Computed values

A neutral Ti interstitial in Ba2TiPbO6 in P4mm (30-atom cell) was studied in DFT-r2SCAN, where its maximum host-atom displacement equals 2.892 Å.
Neutral interstitial Li in monoclinic ordered PbS$_{0.8}$Se$_{0.2}$ in No. 12 (30-atom cell) was studied in DFT-PBEsol, where its maximum host-atom displacement equals 0.288 Å.
Within DFT-r2SCAN, a neutral O interstitial in calcite-type FeBO3 in R-3c (40-atom cell) is found to have a maximum host-atom displacement of 0.729 Å.
Within DFT-PBEsol, a neutral O self-interstitial in A-type Y$_{2}$O$_{3}$ in No. 164 (30-atom cell) is found to have a maximum host-atom displacement of 0.704 Å.
Neutral interstitial H in hexagonal La$_{2}$NiSi$_{3}$ in No. 187 (24-atom cell) was studied in DFT (LDA), where its maximum host-atom displacement equals 0.090 Å.
Within DFT-PBE, neutral interstitial Li in orthorhombic Cu$_{2}$O in No. 67 (under +2.4% of biaxial strain in the (110) plane, 24-atom cell) is found to have a maximum host-atom displacement of 0.405 Å.
Within DFT (LDA), a neutral Hf self-interstitial in trigonal HfWN in No. 157 (27-atom cell) is found to have a maximum host-atom displacement of 2.328 Å.
Within DFT-PBE, a neutral Hg interstitial in Cd4HgS5 in Cm (30-atom cell) is found to have a maximum host-atom displacement of 1.182 Å.